CaFe2O4 [I41/amd]; PBE; magnetization M 0.00 Bohr magnetons per atom